Calculated properties

baddeleyite-type HfO<sub>2</sub>, H at an interstitial site (H<sub>i</sub>), total magnetic moment 1 μB for q = 0 and 0 μB for q = -1 by HISS (remark: one charge is never the lowest (negative U); one vibration describes it poorly; the host also self-traps holes; such barriers missed their lab check, and real ones can be far lower) → classical thermal barrier for hole capture from the 1D configuration-coordinate model, starting charge state -1 0.54 eV, Marcus activation energy for hole capture by the defect in charge state -1 0.21 eV